{"formula": "Cs₆CdBr₆Cl₂", "sg": "Fm-3m, cubic", "xc": "G₀W₀@r2SCAN", "calculated excess of the least direct gap over the band gap by G0W0, before the exciton [eV]": 0.04}
{"formula": "BeB₂O₄", "sg": "Pna2₁, orthorhombic", "xc": "G₀W₀@r2SCAN", "calculated excess of the least direct gap over the band gap by G0W0, before the exciton [eV]": 0.09}
{"formula": "MgSiF6", "sg": "P-31c", "xc": "G₀W₀@r2SCAN", "calculated excess of the least direct gap over the band gap by G0W0, before the exciton [eV]": 0.04}
{"formula": "Sn2P2S6", "sg": "Pc", "xc": "G₀W₀@r2SCAN", "calculated excess of the least direct gap over the band gap by G0W0, before the exciton [eV]": 0.09}
{"formula": "CaBe(CO₃)₂", "sg": "C222₁, orthorhombic", "xc": "G₀W₀@r2SCAN", "calculated excess of the least direct gap over the band gap by G0W0, before the exciton [eV]": 0.14}
{"formula": "BaMo3O10", "sg": "P21/c", "xc": "G₀W₀@r2SCAN", "calculated excess of the least direct gap over the band gap by G0W0, before the exciton [eV]": 0.03}
{"formula": "BaPdO2", "sg": "Cmcm", "xc": "G₀W₀@r2SCAN", "calculated excess of the least direct gap over the band gap by G0W0, before the exciton [eV]": 0.66}
{"formula": "CaYMgNbO₆", "sg": "P2₁, monoclinic", "xc": "G₀W₀@r2SCAN", "calculated excess of the least direct gap over the band gap by G0W0, before the exciton [eV]": 0.05}
{"formula": "Ba₂PdHfO₆", "sg": "Fm-3m, cubic", "xc": "G₀W₀@r2SCAN", "calculated excess of the least direct gap over the band gap by G0W0, before the exciton [eV]": 0.00}
{"formula": "LiInSnP₂S", "sg": "Pca2₁, orthorhombic", "xc": "G₀W₀@r2SCAN", "calculated excess of the least direct gap over the band gap by G0W0, before the exciton [eV]": 0.00}